First-principles data

At the r2SCAN level, the (001) surface of monoclinic CsSnCl3 in P21/c (7.7 Å film) (remark: doubtful: it includes the strain energy of another functional's geometry) shows a surface energy of 0.07 J/m2. At the LDA level, the Ag3 Au2 In2(1 0 0) surface in #12 (9.6 Å thick film) (remark: doubtful: it includes the strain energy of another functional's geometry) shows a surface energy of 1.05 J/m2. At the HSEsol level, the (010) surface of BaPd5Ga2 in Immm (10.6 Å film) (remark: doubtful: it includes the strain energy of another functional's geometry) shows a surface energy of 1.30 J/m2. At the PET-OMat-S (machine-learned potential) level, the Ba2 In1(1 0 0) surface in #62 (11.7 Å thick film) shows a surface energy of 0.31 J/m2. At the PBEsol level, the Co3 Fe1 Ni8(10-10) surface in #162 (7.4 Å thick film) shows a surface energy of 2.84 J/m2. At the PBEsol level, the strontium orthosilicate(0 1 0) surface in #70 (10.2 Å thick film) shows a surface energy of 1.11 J/m2. At the HSE06 level, the Ag2 Al4 Ni1(1 0 0) surface in #107 (7.1 Å thick film) (remark: doubtful: it includes the strain energy of another functional's geometry) shows a surface energy of 1.08 J/m2. At the LDA level, the P2 Pt5(0 0 1) surface in #15 (11.0 Å thick film) (remark: doubtful: it includes the strain energy of another functional's geometry) shows a surface energy of 1.93 J/m2. According to vdW-DF2, the In1 Ni2 Np2(1 0 0) surface in #127 (3.5 Å thick film) (remark: not the ground state; doubtful: it includes the strain energy of another functional's geometry) has a surface energy of 0.83 J/m2. According to PET-OMat-S+D3(BJ) (machine-learned potential), the sodium tetrahydroborate(0 0 1) surface in #137 (11.6 Å thick film) has a surface energy of 0.28 J/m2. At the MEAM (force field) level, the Cu5 Pt4(1 0 0) surface in #139 (15.8 Å thick film) shows a surface energy of 1.75 J/m2. According to HSE06, the Al3 Ru1 Sc2(10-10) surface in #194 (13.7 Å thick film) (remark: doubtful: it includes the strain energy of another functional's geometry) has a surface energy of 1.51 J/m2. At the HSE12s level, the As4 Fe1(0 1 0) surface in #12 (11.2 Å thick film) (remark: doubtful: it includes the strain energy of another functional's geometry) shows a surface energy of 0.33 J/m2. At the PET-OMat-S (machine-learned potential) level, the (11-20) surface of Sc4PtAu2Zn in R-3m (7.0 Å film) shows a surface energy of 1.09 J/m2. According to HSE06, the Rh4 Sb1 Zn3(1 0 0) surface in #139 (6.5 Å thick film) (remark: doubtful: it includes the strain energy of another functional's geometry) has a surface energy of 1.59 J/m2. According to r²SCAN+rVV10, the Cr1 Na3 O4(1 0 0) surface in #121 (10.0 Å thick film) (remark: doubtful: it includes the strain energy of another functional's geometry) has a surface energy of 0.73 J/m2. At the PBEsol level, the (010) surface of Ti3CN2 in Cmcm (12.7 Å film) shows a surface energy of 1.70 J/m2. According to PBEsol, the (110) surface of HfRhCoGa in F-43m (6.5 Å film) has a surface energy of 1.93 J/m2. At the r²SCAN+D4 level, the tricalcium aluminate(1 0 1) surface in #139 (10.8 Å thick film) shows a surface energy of 1.18 J/m2. At the r2SCAN level, the Ir1 Ru1(11-20) surface in #187 (4.1 Å thick film) shows a surface energy of 3.28 J/m2. According to PET-OMat-S (machine-learned potential), the indium bismuthide(0 1 0) surface in #59 (14.1 Å thick film) has a surface energy of 0.24 J/m2. At the PBEsol level, the Al1 P3 Si1(1 0 0) surface in #62 (11.7 Å thick film) (remark: doubtful: the cells may differ in a second way, such as a distortion that only some of them made, so their differences needn't come from the stated change) shows a surface energy of 0.93 J/m2. According to r²SCAN+rVV10, the Ba1 Cu1 Mn1 Se3(1 1 0) surface in #63 (11.4 Å thick film) (remark: doubtful: it includes the strain energy of another functional's geometry) has a surface energy of 0.53 J/m2. According to optPBE-vdW, the (100) surface of BaPd2Ga in Pmmn (8.7 Å film) (remark: doubtful: it includes the strain energy of another functional's geometry) has a surface energy of 0.86 J/m2.